Calculated properties

We ran r²SCAN on the (O_i + B_C) complex in 4H-silicon carbide (4H polytype, charge state -1, point group Cs) and found that its O-B bond distance at the defect site is 1.432 angstrom and its net integrated spin magnetization is 0 μB.

When an O atom (in BCl3HHfO2; bonded to B and Hf; accepting an H bond from O) of the adsorbed product of the step B-O-H* + HfCl4 → B-O-HfCl3* + HCl (earlier: BCl3 binds at O-H and loses Cl as HCl, then H2O replaces the grafted group's Cl with OH, releasing HCl (twice)) on α-cristobalite SiO2 (101) with silanol number α_OH = 4.9 nm⁻² (single silanols) (adsorbate coverage of 0.61 per nm²) is calculated with r2SCAN+rVV10 (remark: the product may have lower forms), the O–B bond length is 1.35 angstrom, the O–Hf bond length is 2.05 angstrom, the d(H···A) of the H-bond accepted from O is 1.78 angstrom and the z coordinate relative to the highest non-hydrogen atom of the slab without adsorbate is 1.1 angstrom.